First-principles data

HISS gives the (100) surface of Al6PAs5 (C2) (6.0 Å film) (remark: doubtful: it includes the strain energy of another functional's geometry) an E_surf of 0.96 J m-2.
r2SCAN predicts that a neutral I vacancy (site 2 of 3) in Na4AgI5 (R-3m) (30-atom cell, from the pure elements) has a defect formation enthalpy ΔHf of 3.99 eV.
HSE06+D3(BJ) gives a two-dimensional crystal of VSe5 (Cmcm, no. 63) (2L) a spin polarization near the Fermi level of 18.95 % and a largest single-site spin moment (m_max) of 1.392 Bohr magnetons.
r2SCAN predicts that Ca2C3 (Pnnm) has an atomic volume of 17.0 Å³/atom.